{"formula": "Sn4PbSe5S", "sg": "C2/m", "xc": "optB88-vdW", "DOS within ~0.4 eV of E_F [states/eV per atom]": 0.412}
{"formula": "3R-CuInO₂", "case": "Ge_O, site fraction 1/26", "xc": "DFT-LDA", "remark": "doubtful", "calculated widest band gap in the vicinity of the Fermi level [eV]": 0.245}
{"formula": "In4P3As", "sg": "P3m1", "case": "neutral In interstitial, 32-atom cell, from the pure elements", "xc": "hybrid DFT (HSE06)", "remark": "doubtful: it includes the strain energy of another functional's geometry", "energy of formation [eV]": 3.09}
{"formula": "FeSi-type GeRu", "case": "Sn_Ru, site fraction 1/16", "xc": "r2SCAN+rVV10", "substitution energy E_sub [eV]": 2.55}